DFT results

| Compound | Method | Remark | Result |
|---|---|---|---|
| P on Se's site in free-standing monolayer WSe2 (2H) under 4% biaxial tension | HSE06 hybrid DFT | not checked against measurements | formation energy when neutral (from black P and solid Se) 1.45 eV |
| C on S's site beside C on S's site across the layer in free-standing monolayer 2H-WS2 | rev-vdW-DF2 | not checked against measurements | formation energy when neutral (from graphite and α-S) 6.93 eV |